We ran ωB97M-V/SMD//B3LYP-D4 with no outer waters on aqueous [Pb(C2H4NO2)2] (distorted seesaw, singlet, ligand bound by 2 amine N and 2 carboxyl O; ligand, in any protonation state: glycinate) and found that its Pb partial atomic charge (IAO) is 1.21 e, its mean intrinsic atomic orbital charge per glycinate ligand is -0.61 e and its charge of the most positive hydrogen atom in the intrinsic atomic orbital basis is 0.333 e.